Simulation summary

LDA predicts that NbN on eight Al–N bilayers on GaN at a strain of −1.9%, with In incorporated in channel plane 3 (remark: planes in order from the GaN) has an areal carrier density of 20.6 10¹²/cm², a buckling of the flattest nitride plane of 0.58 Å, a depth of the electron gas of 5.59 Å and a sub-band splitting of 1.16 eV.

PBE gives Hf on nitride planes Al·Al·Ga·Al·Al·Ga·Al·Al·Ga·Al·Al on GaN at −1% strain, In in channel plane 2 (remark: planes in order from the GaN) an areal carrier density of 17.6 10¹²/cm², an averaged barrier height φ_avg of 1.23 eV, a buckling of the flattest nitride plane of 0.59 Å, a depth of the electron gas of 3.75 Å and a sub-band splitting of 0.917 eV.